monoclinic LaNi$_2$Sb$_2$ in C2/m by r2SCAN => unscreened plasma frequency 3.92 eV, RMS Fermi velocity 5.18 ×10⁵ m/s, ρλ 17.0 ×10⁻¹⁶ Ω m², smallest intraband plasma frequency 3.51 eV, largest principal value of ω$_p$ 4.17 eV, resistivity × MFP along the best axis 15.0 ×10⁻¹⁶ Ω m²
CaMgCu17 in R3m by r2SCAN => unscreened plasma frequency 5.59 eV, RMS Fermi velocity 7.37 ×10⁵ m/s, ρλ 12.3 ×10⁻¹⁶ Ω m², smallest intraband plasma frequency 5.53 eV, largest principal value of ω$_p$ 5.69 eV, resistivity × MFP along the best axis 12.2 ×10⁻¹⁶ Ω m²